Simulation summary

pyrite-type platinum diantimonide
functional: r2SCAN
bulk elastic modulus: 117 GPa

Ti8C3N4 in C2/m
functional: r2SCAN+rVV10
bulk elastic modulus: 260 GPa

ScVP in Pnma
functional: r2SCAN
bulk elastic modulus: 137 GPa

Mn4Fe3Al in R-3m
functional: r2SCAN
bulk elastic modulus: 73 GPa

PtPb2 in Fm-3m
functional: r2SCAN
bulk elastic modulus: 80 GPa

Ni2IO6 in Pnnm
functional: r2SCAN+U
bulk elastic modulus: 124 GPa

Co3Pd4 in C2/m
functional: r2SCAN
bulk elastic modulus: 175 GPa

CuV2O6 in P-1
functional: r2SCAN+U
bulk elastic modulus: 43 GPa